DFT results

Q: What does DFT-r2SCAN give for Sc3AlN2 (Cmcm)?
A: The modulus of rigidity is 106 GPa and the Young's modulus (Y) is 253 GPa.

Task: estimate the DFT-r2SCAN result for rhombohedral Pt3La2Ge (No. 166).
Answer: net magnetic moment μ 0.00 μ_B/atom